{"compound": "MgS", "space_group": "F-43m", "method": "HSE06", "computed smallest direct gap [eV]": 4.443}
{"compound": "Na2SrSnO4", "space_group": "P-6m2", "method": "PBE+D3(BJ)", "computed smallest direct gap [eV]": 1.101}
{"compound": "CdInAlO4", "space_group": "Imma", "system": "+3% biaxial strain in the (001) plane", "method": "HSE06@PBE", "computed smallest direct gap [eV]": 2.657}
{"compound": "PtS", "space_group": "P4_2/mmc, No. 131", "method": "HSE06", "computed smallest direct gap [eV]": 1.810, "experimental value": "optical gap 0.8 eV (300 K, direct)"}